Crystal & Case & Functional & Remark & NQCC C_Q for ¹⁷O [MHz] \\
\hline
am-InGaZnO$_{4}$ & O atom (bonded to 1 Ga and 3 Zn; 3.41 Å from the defect) at interstitial H (charge +1; as a hydroxyl; nearest metals Zn at 2.3 Å, Ga at 2.4 Å, Zn at 2.8 Å, In at 3.0 Å and Ga at 3.1 Å) & LAK on r2SCAN geometries & such values missed their lab check; a learned potential made the glass; the structure isn't a minimum in HSE06; includes a lasting rearrangement of the glass & 2.65 \\